Computed values

DFT-r2SCAN gives the 121Sb nuclear gamma resonance (NGR) spectrum of orthorhombic LiCuSbO4 (space group Imma) a Sb isomer shift δ (vs. InSb) of 7.38 mm/s, a Mössbauer quadrupole coupling of antimony of -4.32 mm/s, an electric field gradient Vzz at Sb of 9.85 ×10²¹ V/m² and an asymmetry parameter η of the Sb EFG tensor of 0.52.